| Formula | Symmetry | Functional | Remark | Lowest q = 0 optical phonon frequency ν_opt (minus sign if imaginary) [cm^-1] |
|---|---|---|---|---|
| Co3AlS4 | I-42m | MACE-MPA-0 (machine-learned potential) | - | 49.97 |
| BaLuTe2Br | P4/mmm | PBEsol | - | -39.23 |
| NbIr2Co | Amm2 | PBEsol | - | 112.7 |
| IBrCl2 | P-1 | PET-MAD-S 1.6+D3(BJ) (machine-learned potential) | - | 40.68 |
| C14H20CuF12N2O2 | P2/c | SevenNet-l3i5+D3(BJ) (machine-learned potential) | - | 17.31 |
| Y5Ti3N8 | R-3m | PBEsol | - | 98.02 |
| Pt3Au2Ga2 | R-3m | PET-OMat-S (machine-learned potential) | - | 54.28 |
| Sn2Cd3SeTe4 | I4mm | SevenNet-0 (machine-learned potential) | - | -53.69 |
| ordered Hg0.75Zn0.25S0.5Se0.5 | Cmm2 | Stillinger-Weber (force field) | - | 68.60 |
| MnPt4Pd3 | I4/mmm | MACE-MPA-0 (machine-learned potential) | - | 70.03 |
| ScTlS2O8 | P-3m1 | MACE-MPA-0 (machine-learned potential) | - | -70.13 |
| MnCo7 | P-6m2 | PBEsol | doubtful | 148.2 |